First-principles data

PBE gives PrIr2B2 (Fddd) an enthalpy of formation of -0.71 eV per atom.
r2SCAN gives ZrTaP₂ (P6₃/mmc) a V/N of 17.3 Å3/atom.